Within r²SCAN, CsCuHfS3 in Cmcm, no. 63 is found to have a volume of 23.8 Å^3/atom.
Within r²SCAN, RbSe4SnTl in I222, no. 23 is found to have a volume of 35.8 Å^3/atom.
Within r2SCAN+U, Ba2MnO6Pt in P-6m2, no. 187 is found to have a volume of 14.5 Å^3/atom.
Within HSE, F5FeKRb2 in Pmm2, no. 25 is found to have a volume of 18.6 Å^3/atom.
Within r²SCAN, ordered K0.5Li0.5N3 in I4/mcm, no. 140 is found to have a volume of 15.3 Å^3/atom.
Within r2SCAN+rVV10, F6LiMoV in P42nm, no. 102 is found to have a volume of 11.3 Å^3/atom.
I7SeV3 in P3m1, no. 156 was studied in r2SCAN+rVV10, where its volume equals 30.9 Å^3/atom.
SiU in Pnma, no. 62 was studied in GGA-PBE, where its volume equals 19.6 Å^3/atom.